First-principles data

According to GGA-PBE, Zr10AlGaPb6 (P-31m) has a DOS near EF (about ±0.4 eV) of 0.633 states/eV per atom.
At the GGA-PBE level, ordered W₀.₅Mo₀.₅Al₅ (P312) (-1% biaxial strain in the (0001) plane) shows a DOS near EF (about ±0.4 eV) of 0.183 states/eV per atom, a strain energy per atom of 2.860 meV atom⁻¹ and a direction-averaged in-plane stress σip (positive for tension) of -2.889 GPa.
According to rSCAN, Sb₃Te₄ (P6₃/m) (remark: doubtful) has a DOS near EF (about ±0.4 eV) of 0.419 states/eV per atom.
At the GGA-PBE level, Al₂TiBi₃O₉ (P4/mmm) (at 12 GPa) shows a DOS near EF (about ±0.4 eV) of 0.182 states/eV per atom.
At the DFT-LDA level, Fe₂AsBr (P6̄m2) (no spin) shows a DOS near EF (about ±0.4 eV) of 1.556 states/eV per atom.
According to DFT-LDA, ReMo₂NbS₈ (P6̄m2) has a DOS near EF (about ±0.4 eV) of 0.393 states/eV per atom and a max. atomic spin moment ms of 0.000 μB.
At the DFT-LDA level, PtW₃S₅Se₃ (P3m1) shows a DOS near EF (about ±0.4 eV) of 0.232 states/eV per atom.
At the GGA-PBE level, Se₂MoO₉ (Cmmm) (remark: doubtful) shows a DOS near EF (about ±0.4 eV) of 0.294 states/eV per atom.
According to DFT-LDA, ordered PtS₀.₇₅Se₀.₇₅Te₀.₅ (Pm) has a DOS near EF (about ±0.4 eV) of 0.288 states/eV per atom.
According to GGA-PBEsol, IrRu₃O₈ (Cmmm) (-1% biaxial strain in the (010) plane) has a DOS near EF (about ±0.4 eV) of 0.551 states/eV per atom.
At the PBE+D2 level, SbB₅P₆ (Amm2) shows a DOS near EF (about ±0.4 eV) of 0.283 states/eV per atom.
According to r2SCAN meta-GGA, Ni₃Pd₂Pt₃Si₄ (Pm) (+1% uniaxial strain along [001]) has a DOS near EF (about ±0.4 eV) of 0.196 states/eV per atom.
According to DFT-LDA, HgInS (P4/mmm) (remark: doubtful) has a DOS near EF (about ±0.4 eV) of 0.440 states/eV per atom.
According to DFT-LDA, SnHfS₄ (C2/m) (on the lattice of TiSnS4) has a DOS near EF (about ±0.4 eV) of 0.152 states/eV per atom.
At the r²SCAN+D3(BJ) level, RbTe₂Se₆ (R3̄m) shows a DOS near EF (about ±0.4 eV) of 0.475 states/eV per atom.
According to RPBE, FeSn2 (Fmmm) has a DOS near EF (about ±0.4 eV) of 0.493 states/eV per atom and a max. atomic spin moment ms of 1.708 μB. Experiment gives FeSn2 (C16 (CuAl2 type), I4/mcm) an ordered moment of 1.64 μB (for Fe, 5 K).
At the GGA-PBE level, NbV3O8 (Cmmm) shows a DOS near EF (about ±0.4 eV) of 0.430 states/eV per atom, a spin polarization near EF of 87.99 % and a max. atomic spin moment ms of 1.292 μB.
According to r2SCAN meta-GGA, MnLaO₃ (Pnma) (+1.6% biaxial strain in the (001) plane, other dimensions held) has a DOS near EF (about ±0.4 eV) of 0.117 states/eV per atom, a spin polarization near EF of 100 %, a max. atomic spin moment ms of 3.791 μB, a strain energy per atom of 6.067 meV atom⁻¹ and a direction-averaged in-plane stress σip (positive for tension) of 5.453 GPa. In experiments on unstrained MnLaO3 (orthorhombic, Pnma), the ordered moment is 3.7 μB (for Mn, 4.2 K).
According to GGA-PBEsol, Ti₃ZrHf₂N₆ (Cm) (+2% biaxial strain in the (001) plane, other dimensions held) has a DOS near EF (about ±0.4 eV) of 0.378 states/eV per atom, a strain energy per atom of 15.79 meV atom⁻¹ and a direction-averaged in-plane stress σip (positive for tension) of 11.72 GPa.
According to GGA-PBEsol, rock-salt AlSb has a DOS near EF (about ±0.4 eV) of 0.514 states/eV per atom and an E − EZB of 146.2 meV atom⁻¹.
At the rev-vdW-DF2 level, ZrMoTe4 (Pmn21) shows a DOS near EF (about ±0.4 eV) of 0.625 states/eV per atom.
At the r2SCAN meta-GGA level, V₃MoO₈ (Cm) (at 6 GPa) shows a DOS near EF (about ±0.4 eV) of 0.362 states/eV per atom.
According to revPBE, MgVPCl (P4/mmm) (on the lattice of MgVPBr) (remark: doubtful) has a DOS near EF (about ±0.4 eV) of 0.671 states/eV per atom.
At the GGA-PBEsol level, Al8BC5 (R-3m) (+1.6% uniaxial strain along [0001]) (remark: doubtful) shows a DOS near EF (about ±0.4 eV) of 0.150 states/eV per atom.
According to r2SCAN meta-GGA, ZrV (Pm3̄m) (+2.4% uniaxial strain along [001]) has a DOS near EF (about ±0.4 eV) of 0.576 states/eV per atom and a max. atomic spin moment ms of 2.534 μB.
At the PBE+D3(BJ) level, ReMoS₄ (Pmma) (+3% uniaxial strain along [010]) (remark: doubtful) shows a DOS near EF (about ±0.4 eV) of 0.460 states/eV per atom.
At the revTPSS level, PtIr₅W₆ (Pmm2) (at 5 GPa) shows a DOS near EF (about ±0.4 eV) of 0.559 states/eV per atom.
At the vdW-DF-C09 level, ZnMnPb₂O₄ (P4/mmm) (remark: not the ground state; doubtful) shows a DOS near EF (about ±0.4 eV) of 0.372 states/eV per atom.
According to GGA-PBEsol, W₂Nb₅TiC₄ (Pm) (-0.8% uniaxial strain along [001]) has a DOS near EF (about ±0.4 eV) of 0.428 states/eV per atom, a strain energy per atom of 1.046 meV atom⁻¹ and a σ (uniaxial, tension positive) of -2.739 GPa.
At the DFT-LDA level, AlFe₂Bi₃O₉ (Cmmm) shows a DOS near EF (about ±0.4 eV) of 0.341 states/eV per atom, a spin polarization near EF of -51.47 % and a max. atomic spin moment ms of 2.900 μB.
At the r2SCAN meta-GGA level, Pd2RuPtSi8 (Pmm2) shows a DOS near EF (about ±0.4 eV) of 0.192 states/eV per atom.
At the GGA-PBEsol level, AlAuMn₂ (P4/mmm) shows a DOS near EF (about ±0.4 eV) of 0.538 states/eV per atom and a max. atomic spin moment ms of 3.272 μB.